Calculated properties

Within HSE06-D3//r2SCAN+rVV10, AlMe2Cl adsorbed on α-cristobalite SiO2(101) with 4.9 Si-CH3 per nm² (coverage 0.61 per nm², intact) (remark: not checked against measurements; counts from the monomer, though the vapour can be largely dimers) is found to have an adsorption energy, defined as E(adsorbate/surface) − E(surface) − E(free adsorbate) of -0.47 eV.
Within HSE06-D3//r2SCAN+rVV10, EtOH adsorbed on Si(111), with one CH3 on each top Si atom (coverage 0.87 per nm², intact) (remark: not checked against measurements) is found to have an adsorption energy, defined as E(adsorbate/surface) − E(surface) − E(free adsorbate) of -0.22 eV.